DFT results

methylated amorphous SiO2 (a model of SiOCH), with 2.8 Si-CH3 and 1.4 OH per nm², reaction O-[C10H23Si]* + Ru(EtCp)2 → O-Ru(EtCp)* + [C10H23Si]EtCp (Ru(EtCp)2 = bis(ethylcyclopentadienyl)ruthenium) at a full inhibitor layer of (dimethylamino)dimethyl(octyl)silane (bound by SiMe2(nOct)(NMe2) + H* → SiC10H23* + C2H7N; 0.7 per nm²), 1.45 nm² cell, gas at 10 Pa by transition-state theory on HSE06-D3(BJ)//r²SCAN+rVV10 (remark: not checked against measurements; a higher saddle may lie on the way; from a constrained structure, not a true saddle; one patch of a glass that a learned potential made; the slab may have a lower form; with estimated vibrations) → log10 of the net rate per site in s⁻¹ at 150 °C, for this reaction in the absence of competing ones -41.6, log10 of the net rate per site in s⁻¹ at 250 °C, for this reaction in the absence of competing ones -32.7, log10 of the net rate per site in s⁻¹ at 350 °C, for this reaction in the absence of competing ones -26.8